At the r2SCAN level, a Ga atom (bonded to 4 O; 3.50 Å from the defect) at interstitial H (charge -1; as a hydroxyl; nearest metals Ga at 2.3 Å, Ga at 2.4 Å, Ga at 2.4 Å, Ga at 2.9 Å and Ga at 3.0 Å) in amorphous gallium zinc oxide with an atomic Ga:Zn ratio of 5:1 (remark: such values missed their lab check; a learned potential made the glass; metals trap two of the electrons, and in HSE06 such forms are almost never as stable as charge +1) shows a quadrupole coupling C_Q of ⁷¹Ga of 34.0 MHz and a field-gradient asymmetry η of 0.13. According to LAK on r2SCAN geometries, a Ga atom (bonded to 4 O and 1 H; to 4 O without the defect; 1.88 Å from the defect) at interstitial H (charge -1; as H on metal; nearest metals In at 1.7 Å, Ga at 1.9 Å, Zn at 2.9 Å, Ga at 3.0 Å and Ga at 3.2 Å) in amorphous multicomponent oxide with In, Ga and Zn cations in a mole ratio of 3:1:2 (remark: such values missed their lab check; a learned potential made the glass; usually not the lowest form at this charge) has a quadrupole coupling C_Q of ⁷¹Ga of 21.6 MHz. At the r2SCAN level, a Ga atom (bonded to 4 O; 3.69 Å from the defect) at an O vacancy (charge +2; the missing O was bonded to 2 Ga and 1 Zn; nearest metals Ga at 1.8 Å, Zn at 2.0 Å, Ga at 2.1 Å, Ga at 3.3 Å and Ga at 3.7 Å) in low-density a-InGaZnO4 model with ρ = 5.53 g·cm⁻³ (remark: such values missed their lab check; a learned potential made the glass) shows a quadrupole coupling C_Q of ⁷¹Ga of 26.1 MHz and a field-gradient asymmetry η of 0.13. At the HSE06 on r2SCAN geometries level, a Ga atom (bonded to 4 O; 3.50 Å from the defect) at an O vacancy holding one H (charge +1; as H on metal; the missing O was bonded to 1 In, 1 Ga and 2 Zn; nearest metals Ga at 1.7 Å, Zn at 2.1 Å, Zn at 2.3 Å, In at 2.8 Å and Ga at 3.5 Å) in amorphous multicomponent oxide with In, Ga and Zn cations in a mole ratio of 1:3:2 (remark: such values missed their lab check; a learned potential made the glass; the sign means little, as η is near 1) shows a quadrupole coupling C_Q of ⁷¹Ga of 14.0 MHz. According to HSE06 on r2SCAN geometries, a Ga atom (bonded to 5 O; 3.97 Å from the defect) at an O vacancy holding one H (charge -1; as H on metal; the missing O was bonded to 3 Ga; nearest metals Ga at 1.6 Å, In at 1.8 Å, Ga at 2.1 Å, Ga at 3.1 Å and Ga at 3.4 Å) in amorphous indium gallium oxide with an atomic In:Ga ratio of 1:5 (remark: such values missed their lab check; a learned potential made the glass; metals trap two of the electrons, and in HSE06 such forms are almost never as stable as charge +1) has a quadrupole coupling C_Q of ⁷¹Ga of 18.5 MHz. At the r2SCAN with semicore states level, a Ga atom (bonded to 4 O at 1.80 to 1.85 Å) in amorphous multicomponent oxide with In, Ga and Zn cations in a mole ratio of 5:1:6 (quenched, defect-free, sample ID 2) (remark: such values missed their lab check; a learned potential made the glass) shows a quadrupole coupling C_Q of ⁷¹Ga of 10.6 MHz. At the LAK on r2SCAN geometries level, a Ga atom (bonded to 4 O; 3.94 Å from the defect) at an O vacancy (charge 0; the missing O was bonded to 2 In and 2 Zn; nearest metals Zn at 1.6 Å, Zn at 1.7 Å, In at 1.9 Å, In at 2.6 Å and Ga at 3.4 Å) in amorphous multicomponent oxide with In, Ga and Zn cations in a mole ratio of 2:1:2 (remark: such values missed their lab check; a learned potential made the glass) shows a quadrupole coupling C_Q of ⁷¹Ga of -9.0 MHz. According to r2SCAN, a Ga atom (bonded to 5 O at 1.87 to 2.17 Å) in amorphous-phase Ga2O3 (quenched, defect-free, sample ID 4) (remark: such values missed their lab check; a learned potential made the glass) has a quadrupole coupling C_Q of ⁷¹Ga of -19.6 MHz and a field-gradient asymmetry η of 0.61.